Computed values

At the r2SCAN meta-GGA level, Mn<sub>2</sub>FeAl(010) [Pmmm] (terminated by Mn over Al) shows an E<sub>vac</sub> − E<sub>F</sub> of 4.3 eV.
At the DD-RSH-CAM level, a H interstitial defect in ordered Ga<sub>0.75</sub>Al<sub>0.25</sub>N [Cm] shows a (+/-) transition level above the valence band of 3.33 eV and a (+/-) transition level below the conduction band of 0.93 eV.
According to r2SCAN meta-GGA, BaSb<sub>2</sub>Xe<sub>5</sub>F<sub>22</sub>(010) [Fmmm] (terminated by 2 F over 2 F, from the bulk band edges) has an EA of 5.1 eV.
According to r2SCAN meta-GGA, the (110) surface of Li2SnF6 [P42/mnm] (ending in F (out of 3 F) over 2 F (out of 3 F) and Li4Sn2F6) has an E<sub>surf</sub> of 0.4 J m-2.
According to r²SCAN with HSE06 band edges, a Si interstitial in Cu<sub>2</sub>SiSe<sub>3</sub> [Cc] (in the growth regime where the defect forms most readily) (remark: further charges may be stable) has a formation energy (E<sub>F</sub> = E<sub>g</sub>/2) of 3.11 eV.
According to r²SCAN+rVV10 with HSE06 band edges, S on Ge's site in GeS2 [P42/nmc] has a (-/2-) double acceptor level above the valence band of 1.66 eV and a (-/2-) double acceptor level below the conduction band of 0.61 eV.
According to HSE06 hybrid DFT, the (11-1) surface of Be2Si2As3P [C2] (ending in BeSiAsP over SiAs, from the bulk band edges) has an EA of 4.1 eV.
According to r2SCAN meta-GGA, Zr<sub>2</sub>Al<sub>3</sub>C<sub>4</sub>(10-10) [P6<sub>3</sub>/mmc] (terminated by Al<sub>2</sub>C (out of Al<sub>4</sub>C<sub>4</sub>) over AlC<sub>2</sub> (out of Zr<sub>2</sub>AlC<sub>2</sub>), 2 Zr (out of Zr<sub>2</sub>AlC<sub>2</sub>), Al<sub>2</sub>C<sub>3</sub> (out of Al<sub>4</sub>C<sub>4</sub>) and Zr<sub>2</sub>AlC<sub>2</sub>) has an E<sub>surf</sub> of 2.2 J m-2.
According to HSE06 hybrid DFT, a pair made of a Si vacancy and Ga substituting for Si in 4H-carborundum (remark: Ga_Si–v_Si(0) can rearrange into a lower defect; Ga_Si–v_Si can rearrange into a lower defect; v_Si can rearrange into a lower defect) has an E<sub>b</sub> for Fermi level at the valence band maximum (energy cost of separating the pair) of 0.36 eV and an E<sub>b</sub> for neutral pair from neutral constituents (energy cost of separating the pair) of 0.36 eV.
At the r²SCAN with HSE06 band edges level, F vacancy in Ag2HfF6 [P-62m] (site 3g at 0.66 0 0.5, in the growth that favours it most) shows a ΔE<sub>f</sub>(q = +1) with the Fermi energy at the VBM of -1.03 eV, a ΔE<sub>f</sub>(q = 0) with the Fermi energy at the VBM of 2.73 eV and a ΔE<sub>f</sub>(q = -1) with the Fermi energy at the VBM of 6.08 eV.
At the HSE06 hybrid DFT level, interstitial O in Sr2CoTaO6 [Fm-3m] (remark: further charges may be stable) shows a (0/2-) transition level above the valence band of 3.23 eV and a (0/2-) transition level below the conduction band of 0.75 eV.
According to r2SCAN meta-GGA, Gd<sub>4</sub>Hf<sub>3</sub>O<sub>12</sub>(111) [P-1] (terminated by O over O and O, from the bulk band edges) has an EA of 1.7 eV.
At the r2SCAN meta-GGA level, Cu<sub>2</sub>AlBS<sub>4</sub>(110) [I-4] (terminated by S over CuAl, from the bulk band edges) shows an EA of 3.4 eV.
According to r2SCAN meta-GGA, double perovskite Sr<sub>2</sub>CaIrO<sub>6</sub>(10-1) (terminated by O over O and O) has a local magnetic moment of the topmost Ir atoms of 1.00 μ_B.
According to r²SCAN+rVV10, SrCa<sub>2</sub>SnTe<sub>4</sub>(001) [P2/m] (terminated by half a layer of SrSn over 2 Te, from the bulk band edges) has an EA of 1.3 eV.
According to r²SCAN+rVV10, Al<sub>2</sub>SeS<sub>2</sub>(100) [I4<sub>1</sub>md] (terminated by Al over half a layer of S and Al<sub>2</sub>Se<sub>2</sub>S<sub>2</sub>) has an E<sub>surf</sub> of 0.7 J m-2.